* C₅H₁₅NO₇P₂ in P1̄, #2: r²SCAN+rVV10 shifted to the HSE06 gap index of refraction at 589 nm for light polarized 43° from the c-axis 1.57, principal refractive index at 589 nm (53° from a) 1.58, real part of the refractive index at 589 nm with the electric field 41° off the b axis 1.61
* BaNi₂In₃ in Cmcm, #63: DFT (r2SCAN) interband ε_2 at 3 eV 11, interband ε_2 at 5 eV 7.4
* TiNb₄Sn in Cmmm, #65: DFT (r2SCAN) 3d-projected local density of states at the Fermi level per eV per titanium atom 0.92, 4d-projected local density of states at the Fermi level per eV per niobium atom 0.61, 5s-projected local density of states at the Fermi level per eV per tin atom 0.016, 5p-projected local density of states at the Fermi level per eV per tin atom 0.19
* BaFe(PO4)2 in C2/m: r²SCAN+U product of resistivity and electron mean free path along the least favourable axis 443 ×10⁻¹⁶ Ω m², transport spin polarization 99 %
* Cs2AgAuH6 in I4/mmm: DFT (r2SCAN) electron density-of-states effective mass 2.7 m_0, effective conduction band density of states (300 K) 1.1e+20 per cm³, CB1–CB2 separation 1.12 eV, hole mass 0.67 m_0, valence band DOS mass 1.9 m_0, valence band effective density of states N_v at room temperature 6.4e+19 per cm³
* Cs₂KPbF₈ in P2/m, #10: DFT (r2SCAN) heat of formation -2.44 eV atom⁻¹
* Zr₆IrIn₂ in P6̄2m, #189: DFT (r2SCAN) interband ε_2 at 3 eV 14, interband ε_2 at 5 eV 9.2
* Ca₂YTaO₆ in I4/m, #87: DFT (r2SCAN) convex hull distance ΔE_hull 89 meV/atom, E_coh per atom 6.71 eV atom⁻¹, ρ 5.53 g/cm^3, DFT+SOC formation energy -3.385 eV atom⁻¹
* Zr₆MoAg in I4/mmm, #139: DFT (r2SCAN) EFG V_zz (Mo) -6.49 ×10²¹ V/m², η_Q(Mo) 0.00, Mo quadrupolar coupling magnitude 3.45 MHz, highest pure quadrupole resonance frequency of molybdenum 1.04 MHz, EFG V_zz (Ag) 1.19 ×10²¹ V/m², η_Q(Ag) 0.00
* K₂FeTeO₆ in R3̄m, #166: r²SCAN+U magnetic moment per atom 0.00 μ_B/atom
* Sc4Fe2Ga5 in P2/m: DFT (r2SCAN) magnetic moment per atom 0.00 μ_B/atom
* BaMgAuZn₂ in Imm2, #44: DFT (r2SCAN) CIELAB lightness L* 83, a* 9, CIE b* 4, colour coordinate C* (CIELAB) 9